First-principles data

cubic ruthenium aluminide (Pm-3m, #221), tungsten atoms randomly occupying aluminum lattice sites, Al-site fraction 12%, overall site fraction 6.1/100 | PBEsol | shortest W–W distance 3.06 angstrom | minimum interatomic distance r_min for W-Al pairs 2.91 angstrom | minimum interatomic distance r_min for W-Ru pairs 2.50 angstrom | shortest Al–Al distance 2.90 angstrom | minimum interatomic distance r_min for Al-Ru pairs 2.54 angstrom | shortest Ru–Ru distance 2.94 angstrom